DFT results

crystal	symmetry	theory	volume [Å3/atom]
Zr$_{4}$CN$_{3}$	Pm$\bar{3}$m	PBE	12.4